{"compound": "4H-SiC", "system": "N_i defect, spin magnetic moments of 1 and 0 μB in charge states +2 and +1, respectively", "method": "HISS", "remark": "such values missed their lab check", "relaxation energy (charge +2, from the geometry of charge +1) [eV]": 0.58, "Huang Rhys factor (charge +2, from the geometry of charge +1)": 7.8, "effective phonon energy (charge +2, along the +2/+1 configuration coordinate) [meV]": 69, "relaxation energy (charge +1, from the geometry of charge +2) [eV]": 0.64, "Huang Rhys factor (charge +1, from the geometry of charge +2)": 8.0, "effective phonon energy (charge +1, along the +2/+1 configuration coordinate) [meV]": 76}
{"compound": "beta-Si3N4", "system": "Ag_Si defect, spin magnetic moments of 2 and 1 μB in charge states -1 and -2, respectively", "method": "HSE06", "remark": "such values missed their lab check", "relaxation energy (charge -1, from the geometry of charge -2) [eV]": 0.56, "Huang Rhys factor (charge -1, from the geometry of charge -2)": 11, "effective phonon energy (charge -1, along the -1/-2 configuration coordinate) [meV]": 38, "relaxation energy (charge -2, from the geometry of charge -1) [eV]": 0.60, "Huang Rhys factor (charge -2, from the geometry of charge -1)": 11, "effective phonon energy (charge -2, along the -1/-2 configuration coordinate) [meV]": 40}
{"compound": "wurtzite GaN", "space_group": "P63mc", "system": "Ga_i defect, spin magnetic moments of 0 and 1 μB in charge states +3 and +2, respectively", "method": "HSE06", "remark": "from an extrapolated curve; such values missed their lab check", "relaxation energy (charge +2, from the geometry of charge +3) [eV]": 0.82, "Huang Rhys factor (charge +2, from the geometry of charge +3)": 26}
{"compound": "α-quartz SiO2", "system": "(Sn_Si + v_O) complex, spin magnetic moments of 0 and 1 μB in charge states +2 and +1, respectively", "method": "HSE06", "remark": "it has rearranged away from the named sites; one charge is never the lowest (negative U); an unsure charge correction; such values missed their lab check", "relaxation energy (charge +2, from the geometry of charge +1) [eV]": 1.98, "relaxation energy (charge +1, from the geometry of charge +2) [eV]": 2.99}
{"compound": "m-HfO2", "system": "Ti_i defect, spin magnetic moments of 1 and 0 μB in charge states +3 and +2, respectively", "method": "r2SCAN", "remark": "the spin is unsure; such values missed their lab check", "relaxation energy (charge +3, from the geometry of charge +2) [eV]": 0.84, "Huang Rhys factor (charge +3, from the geometry of charge +2)": 25, "effective phonon energy (charge +3, along the +3/+2 configuration coordinate) [meV]": 26, "relaxation energy (charge +2, from the geometry of charge +3) [eV]": 0.87, "Huang Rhys factor (charge +2, from the geometry of charge +3)": 28, "effective phonon energy (charge +2, along the +3/+2 configuration coordinate) [meV]": 24}
{"compound": "ZnGaInO4", "space_group": "P2/m", "system": "Zn_Ga defect, ordered-cation model, N↑ − N↓ equivalent to 1 μB at q = 0 and 0 μB at q = -1", "method": "DD-r2SCAN", "remark": "such values missed their lab check", "relaxation energy (charge 0, from the geometry of charge -1) [eV]": 0.90, "Huang Rhys factor (charge 0, from the geometry of charge -1)": 27, "effective phonon energy (charge 0, along the 0/-1 configuration coordinate) [meV]": 27, "relaxation energy (charge -1, from the geometry of charge 0) [eV]": 1.22, "Huang Rhys factor (charge -1, from the geometry of charge 0)": 34, "effective phonon energy (charge -1, along the 0/-1 configuration coordinate) [meV]": 32}
{"compound": "diamond cubic Si", "space_group": "Fd-3m", "system": "(Sb_Si + Cl_i) complex, spin magnetic moments of 0 and 1 μB in charge states +2 and +1, respectively", "method": "r2SCAN", "remark": "one charge is never the lowest (negative U); the pair isn't bound at some charges; from an extrapolated curve; such values missed their lab check", "relaxation energy (charge +1, from the geometry of charge +2) [eV]": 0.08, "Huang Rhys factor (charge +1, from the geometry of charge +2)": 5.6}
{"compound": "sapphire (Al2O3)", "system": "Rh_i defect, N↑ − N↓ equivalent to 0 μB at q = +3 and 1 μB at q = +2, higher-lying local minimum at q = +2", "method": "HSE06", "remark": "such values missed their lab check", "relaxation energy (charge +3, from the geometry of charge +2) [eV]": 1.56, "Huang Rhys factor (charge +3, from the geometry of charge +2)": 20, "effective phonon energy (charge +3, along the +3/+2 configuration coordinate) [meV]": 70, "relaxation energy (charge +2, from the geometry of charge +3) [eV]": 1.63, "Huang Rhys factor (charge +2, from the geometry of charge +3)": 23, "effective phonon energy (charge +2, along the +3/+2 configuration coordinate) [meV]": 66}
{"compound": "diamond-cubic Ge", "system": "(v_Ge + F_i) complex, spin magnetic moments of 1 and 2 μB in charge states 0 and -1, respectively", "method": "HISS", "remark": "the spin is unsure; such values missed their lab check", "relaxation energy (charge 0, from the geometry of charge -1) [eV]": 0.12, "Huang Rhys factor (charge 0, from the geometry of charge -1)": 13, "effective phonon energy (charge 0, along the 0/-1 configuration coordinate) [meV]": 10, "relaxation energy (charge -1, from the geometry of charge 0) [eV]": 0.14, "Huang Rhys factor (charge -1, from the geometry of charge 0)": 14, "effective phonon energy (charge -1, along the 0/-1 configuration coordinate) [meV]": 10}
{"compound": "zinc-blende Si0.5Ge0.5", "space_group": "F-43m", "system": "Si_i defect, ordered-alloy cell, N↑ − N↓ equivalent to 1 μB with defect charge +1 and 0 μB with defect charge 0", "method": "r2SCAN", "remark": "one charge is never the lowest (negative U); one charge would lose its carrier to a band; such values missed their lab check", "relaxation energy (charge 0, from the geometry of charge +1) [eV]": 0.39}
{"compound": "monoclinic ZrO2", "space_group": "P21/c", "system": "W_Zr defect, spin magnetic moments of 2 and 3 μB in charge states 0 and -1, respectively", "method": "r2SCAN", "remark": "from an extrapolated curve; such values missed their lab check", "relaxation energy (charge -1, from the geometry of charge 0) [eV]": 0.95, "Huang Rhys factor (charge -1, from the geometry of charge 0)": 33}
{"compound": "ordered Ge0.25Si0.75", "space_group": "P-4m2", "system": "Gd_Si defect, ordered alloy, Wyckoff 2g, site coordination 2 Si + 2 Ge, d_avg = 2.38 Å", "method": "r2SCAN with HSE06 band edges", "remark": "unreliable, as a larger cell changes the relaxation energy greatly; this method missed its lab check on levels", "relaxation energy (hole capture at charge -1) [eV]": 0.11, "mean phonon energy (hole capture at charge -1) [meV]": 28}